First-principles data

amorphous Ti35Al15N50 (without spin, neighbours within 0.45 Å of the summed covalent radii) was studied in r2SCAN (remark: a learned potential made the glass), where its average number of Al neighbors around Al equals 0.70, its mean number of N neighbors around Al equals 3.93, its mean number of Ti neighbors around Al equals 4.00, its mean number of Al neighbors around N equals 1.18, its mean number of Ti neighbors around N equals 3.52 and its mean number of Al neighbors around Ti equals 1.71.